First-principles data

Formula	Case	Functional	Remark	Thermochemical onset at 0 K [eV]
gas-phase dissociative ionization e⁻ + InMeI2 → InMeI + I⁺ + 2 e⁻	-	B2GP-PLYP-D3(BJ)//ωB97X-D3(BJ)	not checked against measurements	13.12
gas-phase dissociative ionization e⁻ + GeCl3(acac) → GeCl2(acac)⁺ + Cl + 2 e⁻	acac: acetylacetonato	ωB97M-V//ωB97X-D3(BJ)	not checked against measurements	9.38
reaction InCl(OH)2(g) + e⁻ → InCl(OH)(g) + OH⁺(g) + 2e⁻	-	CCSD(T)//ωB97X-D3(BJ)	not checked against measurements	16.51
ionizing collision of an electron with a free SeO molecule yielding Se + O⁺ + 2e	-	CCSD(T)//ωB97X-D3(BJ)	not checked against measurements	17.79
dissociative electron attachment to gas-phase MoH(CO)2 producing MoH(CO)⁻ and CO	-	B2GP-PLYP-D3(BJ)//ωB97X-D3(BJ)	not checked against measurements; a ground state's spin is unsure; spin-contaminated	1.18
gas-phase ion-pair dissociation e⁻ + WH2F3 → WH2F2⁺ + F⁻ + e⁻	-	PBE0-D3(BJ)//ωB97X-D3(BJ)	not checked against measurements	9.77
gas-phase dissociative electron attachment e⁻ + Si(O)HMe → SiHMe + O⁻	-	CCSD(T)//ωB97X-D3(BJ)	not checked against measurements	5.04
NbCl⁻ formation by electron attachment to gas-phase NbOCl with loss of a neutral oxygen atom	-	CCSD(T)//ωB97X-D3(BJ)	not checked against measurements; some of this molecule's thresholds have a large triples correction; a ground state's spin is unsure	6.60
dissociative electron ionisation of an isolated ReO2F2 molecule into ReOF2⁺, atomic oxygen and 2 outgoing electrons	-	B2GP-PLYP-D3(BJ)//ωB97X-D3(BJ)	not checked against measurements; a ground state's spin is unsure	15.54
reaction Ta(NH2)2(g) + e⁻ → Ta(NH2)(g) + NH2⁺(g) + 2e⁻	-	ωB97M-V//ωB97X-D3(BJ)	not checked against measurements	15.49
gas-phase ion-pair dissociation e⁻ + NbFCl2 → NbFCl⁺ + Cl⁻ + e⁻	-	B2GP-PLYP-D3(BJ)//ωB97X-D3(BJ)	not checked against measurements	8.98
gas-phase ion-pair formation e⁻ + Fe(OH)(Me-amd) → Fe(Me-amd)⁺ + OH⁻ + e⁻	Me-amd: N,N'-dimethylacetamidinato	PBE0-D3(BJ)//ωB97X-D3(BJ)	not checked against measurements	8.86
gas-phase ion-pair formation e⁻ + CoCp2 → CoCp⁺ + Cp⁻ + e⁻	-	r2SCAN-D4//ωB97X-D3(BJ)	not checked against measurements; a ground state's spin is unsure	9.02
the gas-phase dissociative ionization e⁻ + CH2FCHF2 → CHF2CHF⁺ + H + 2 e⁻	parent molecule: 1,1,2-trifluoroethane	B2GP-PLYP-D3(BJ)//ωB97X-D3(BJ)	this method's mean absolute error is over its lab check's limit	13.48
the gas-phase dissociative ionization e⁻ + WF4(OH) → WF3(OH)⁺ + F + 2 e⁻	-	ωB97M-V//ωB97X-D3(BJ)	not checked against measurements	13.14
the gas-phase dissociative ionization e⁻ + C2F3Cl → C2F3 + Cl⁺ + 2 e⁻	parent molecule: chlorotrifluoroethylene	PBE0-D3(BJ)//ωB97X-D3(BJ)	-	17.11
gas-phase dissociative ionization e⁻ + Ru(allyl)(CO)3 → Ru(CO)3 + allyl⁺ + 2 e⁻	-	ωB97M-V//ωB97X-D3(BJ)	not checked against measurements	10.70
gas-phase DEA channel ZnH(CH=CH2) + e⁻ → C2H3⁻ + ZnH	-	B2GP-PLYP-D3(BJ)//ωB97X-D3(BJ)	not checked against measurements	2.85
gas-phase ion-pair formation e⁻ + LaCl2(SMe) → LaCl(SMe)⁺ + Cl⁻ + e⁻	-	PBE0-D3(BJ)//ωB97X-D3(BJ)	not checked against measurements	7.27
SiF2(SH)⁻ formation by electron attachment to gas-phase SiF3(SH) with loss of a neutral fluorine atom	-	ωB97M-V//ωB97X-D3(BJ)	not checked against measurements	4.43
gas-phase electron-impact dissociative ionization CBrI2 + e⁻ → Br⁺ + CI2 + 2e⁻	-	B2GP-PLYP-D3(BJ)//ωB97X-D3(BJ)	not checked against measurements	14.19
gas-phase dissociative electron attachment e⁻ + SiH(OEt) → Si(OEt)⁻ + H	-	PBE0-D3(BJ)//ωB97X-D3(BJ)	not checked against measurements	2.47
gas-phase dissociative ionization e⁻ + SiMe(NHMe) → Si(NHMe)⁺ + CH3 + 2 e⁻	-	CCSD(T)//ωB97X-D3(BJ)	not checked against measurements	9.72
the gas-phase ion-pair formation e⁻ + InFBr2 → InBr2⁺ + F⁻ + e⁻	-	r2SCAN-D4//ωB97X-D3(BJ)	not checked against measurements	9.04